First-principles data

HSE06 gives a neutral C vacancy defect (next to 1 Cr and 5 Nb) in tetragonal C2 Cr1 Nb2 W1 in P4mm, no. 99 (vs. pure elements, 24 atoms/cell) (remark: doubtful: it includes the strain energy of another functional's geometry) an E_form of 0.98 eV.